## LiInSiF6 (P312)
r2SCAN results
shortest Si–F distance: 1.70 Å
shortest Li–F distance: 2.01 Å
shortest In–F distance: 2.76 Å

## orthorhombic Al8Ag3Ba3 (Immm)
r2SCAN results
elastic stiffness C11: 107 GPa
elastic stiffness C12: 38.1 GPa
elastic stiffness C13: 31.7 GPa
elastic stiffness C22: 63.8 GPa
elastic stiffness C23: 13.5 GPa
elastic stiffness C33: 123 GPa